Simulation summary

| compound | space group | case | theory | me* [m₀] |
|---|---|---|---|---|
| orthorhombic SnClF3 | Cmcm, No. 63 | at 3 GPa | MS0 | 0.53 |